First-principles data

At the HSE06 level, Mo$_{2}$PtSe$_{2}$Te$_{4}$ (space group P-6m2) (+1% isotropic strain within the (0001) plane) shows a calculated band gap of 0.00 eV.

At the PBEsol+SOC level, Bi$_{2}$NdO$_{4}$Cl (space group P4/mmm) shows a calculated band gap of 0.00 eV.

According to r²SCAN, Al$_{4}$Ni$_{2}$PtIr (space group I4mm) has a calculated band gap of 0.00 eV.

According to r²SCAN, In$_{3}$PdIrHf$_{3}$ (space group P-6) (-1% isotropic strain within the (11-20) plane) has a calculated band gap of 0.00 eV.

At the optB88-vdW level, Ga$_{6}$NP$_{4}$As (space group P3m1) (at a pressure of 2.5 GPa) shows a calculated band gap of 0.00 eV.

According to PBEsol+DMFT, Cu$_{2}$AgRh (space group Pmm2) has a calculated band gap of 0.00 eV.

According to HSE12s+SOC, AlIrLu (space group P-62m) (-1.2% isotropic strain within the (0001) plane) has a calculated band gap of 0.00 eV.

At the HSE06 level, Rh$_{2}$YB$_{2}$C (space group I4/mmm) (at a pressure of 5 GPa) shows a calculated band gap of 0.00 eV.

At the r2SCAN0 level, MgPb3S2SeTe (space group I4mm) (+0.8% uniaxial strain along [110]) shows a calculated band gap of 2.06 eV.

At the HSE06+D3(BJ) level, C$_{2}$H$_{4}$Sb$_{4}$ (space group P2$_{1}$/c) (ε$_{biax}$ = +2% in the (010) plane, all other strains zero) shows a calculated band gap of 0.00 eV.

At the LDA level, Be$_{2}$CdS$_{3}$ (space group Cc) (lattice parameters set to MgBe$_{2}$S$_{3}$ values) shows a calculated band gap of 3.01 eV.

At the B3PW91 level, BiCsTe$_{2}$ (space group R3m) shows a calculated band gap of 1.96 eV.

According to DSH, alpha-niobium dioxide (space group I4$_{1}$/a) (-1% isotropic strain within the (001) plane) has a calculated band gap of 1.63 eV. In experiments on unstrained NbO2 (I41/a), the band gap is 0.88 eV.

At the GW (G0W0@PBEsol) level, Ti$_{2}$SnBaO$_{6}$ (space group Cm) shows a calculated band gap of 3.32 eV.

At the HSE06 level, WMnS$_{2}$Se$_{2}$ (space group P-3m1) shows a calculated band gap of 0.00 eV.

At the rev-vdW-DF2 level, TaLiI$_{6}$ (space group C2/m) shows a calculated band gap of 0.70 eV.

At the HSE06 level, Cs3NbO2S2 (space group Imm2) (on the lattice of Cs3VO2S2) shows a calculated band gap of 4.21 eV.

At the PBEsol+DMFT level, CaFeO2 (space group P4/mmm) shows a calculated band gap of 0.86 eV.

At the optB86b-vdW level, BiAsSe$_{2}$Te (space group R-3m) (lattice parameters set to BiSbSe$_{2}$Te values) shows a calculated band gap of 0.43 eV.

According to HSE06@PBE, BaZrO$_{3}$ (BZO) (space group I4/mcm) has a calculated band gap of 5.02 eV. When BaZrO3 (cubic perovskite, Pm-3m) is measured, the band gap is 5.3 eV.

According to HSE06, BiIn$_{2}$LaTe$_{4}$ (space group P2/m) (remark: doubtful: so small a gap may close between the k-points) has a calculated band gap of 0.03 eV.

According to HSE06, Zr4PdNi (space group I422) has a calculated band gap of 0.00 eV.

At the PBEsol+D3 level, Na2Hg2AsP (space group P-4m2) shows a calculated band gap of 0.00 eV.

At the TPSS level, ordered RbAuSe$_{0.5}$S$_{2.5}$ (space group C2) (lattice parameters set to K$_{2}$Au$_{2}$SeS$_{5}$ values) shows a calculated band gap of 1.89 eV.

According to PBEsol+DMFT, Ta2Co3Cu (space group R-3m) has a calculated band gap of 0.00 eV.

According to GGA-PBEsol, ordered Ti$_{0.75}$Hf$_{0.25}$S$_{0.25}$Se$_{1.75}$ (space group Cm) has a calculated band gap of 0.00 eV.

At the DD-r2SCANH level, C28H16N2 (space group C2/c) (+2.4% shear strain between [010] and [001]) (remark: doubtful: the k-mesh, or the interpolation on it, may be too coarse) shows a calculated band gap of 2.73 eV.

According to rVV10, CS14 (space group R-3m) has a calculated band gap of 2.09 eV.

At the HSE06 level, wadsleyite (Mg2SiO4) (space group Imma) shows a calculated band gap of 6.64 eV. Experiment gives Mg2SiO4 (forsterite, Pnma) a band gap of 7.8 eV.

At the GGA-PBEsol level, In$_{2}$Sc$_{6}$N (space group Fm-3m) (+3% isotropic strain within the (111) plane) shows a calculated band gap of 0.00 eV.

According to HSE06, Al$_{6}$Rh$_{2}$IrCo$_{2}$Ru (space group Fmm2) has a calculated band gap of 0.00 eV.

At the HSE06 level, Cu$_{2}$CoLa$_{6}$Ba$_{3}$ (space group P-31c) shows a calculated band gap of 0.00 eV.